Computed values

| Formula | Symmetry | Theory | Remark | Result |
|---|---|---|---|---|
| rubidium potassium mercury fluoride (RbKHgF6) | P3m1 | r2SCAN | - | sizes of spin moments (with spin-orbit coupling, Hg) 0.57 μB; sizes of spin moments (with spin-orbit coupling, F) 0.23 μB |
| scandium silver germanide (Sc2AgGe2) | P4/mbm | r2SCAN | - | wavelength (dip in reflectance) 400 nm; reflectance (dip in reflectance) 39 % |
| intermetallic NiCu2Zn | P4/mmm | r2SCAN | - | mean Bader basin volume (Ni) 11.8 Å³; mean Bader basin volume (Cu) 11.5 Å³; mean Bader basin volume (Zn) 11.1 Å³ |
| Ti2Nb6Sn | C2/m | r2SCAN | - | electrons per atom (filled shells, Sn 5p) 3.0; band centre from the Fermi level (filled shells, Sn 5p) -3.24 eV |
| NbSeI3 | C2/c | r2SCAN+rVV10 | - | calculated band gap 0.9 eV |
| intermetallic Mg2GaSn3 | P4/mmm | r2SCAN | - | electrons per atom (filled shells, Sn 5p) 2.9; band centre from the Fermi level (filled shells, Sn 5p) -3.08 eV |
| K2AgSrCl5 | Cmc21 | r2SCAN+rVV10 | - | nearest neighbours (Ag–Cl) 2.49 Å; nearest neighbours (Sr–Cl) 2.85 Å; nearest neighbours (K–Cl) 3.10 Å |
| intermetallic MgTiPdIn | P4mm | r2SCAN | - | interband ε2 (0.5 eV) 36; interband ε2 (0.75 eV) 38; interband ε2 (1 eV) 25; interband ε2 (1.25 eV) 26; interband ε2 (1.5 eV) 26; interband ε2 (2 eV) 21 |
| bismuth titanium sulfide (BiTiS3) | Pnma | r2SCAN+rVV10 | - | sizes of spin moments (with spin-orbit coupling, Ti) 0.66 μB; net spin moment (with spin-orbit coupling) 0.92 μB per formula unit |
| C4H12N2O13Si6 | C2/c | HSE06 | - | calculated least direct gap 6.87 eV; calculated band gap with spin-orbit coupling 6.81 eV |
| SrCaIrZn | R3m | r2SCAN+rVV10 | metallic, and in good metals electrons carry most of the heat | bulk over shear modulus 2.47; longitudinal sound speed 2.97 km/s; transverse sound speed 1.52 km/s; mean sound speed 1.71 km/s; Debye temperature 164 K; minimum lattice thermal conductivity 0.35 W/(m K) |
| Sb4As3Se | Pm | r2SCAN+rVV10 | - | nearest neighbours (Sb–As) 2.70 Å; nearest neighbours (Sb–Se) 2.75 Å |